RuCo2NiGe2 (P3m1, trigonal) by DFT (PBEsol) => VRH shear modulus G 35.14 GPa, Hill-averaged Young's modulus 100.2 GPa, elastic stiffness coefficient c11 314.5 GPa, elastic stiffness coefficient c12 238.3 GPa, elastic stiffness coefficient c13 131.7 GPa, elastic stiffness coefficient c33 382.9 GPa
P (P2/m, monoclinic) by vdW-DF => VRH shear modulus G 14.94 GPa, Hill-averaged Young's modulus 37.30 GPa, Poisson's ratio from the Hill-averaged bulk and shear moduli 0.248 [experimental value: P (white, I-43m): shear modulus 1.77 GPa, Young's modulus 4.61 GPa, Poisson's ratio 0.335]